DFT results

With MACE-MPA-0+D3(BJ) (machine-learned potential), we obtain for rhombohedral BiGa2InO6 [R3] a lowest optical-branch frequency at the BZ center (negative for an imaginary mode) of 115.2 1/cm.